- B2 YbZn (Pm-3m), Au substituting for Zn, 1 in 16: DFT-HSE06 (remark: doubtful) density of states within about 0.4 eV of the Fermi level 0.545 states/eV per atom
- TaRuSi (Pnma), neutral Si vacancy, 24-atom cell: DFT-r2SCAN density of states within about 0.4 eV of the Fermi level 0.592 states/eV per atom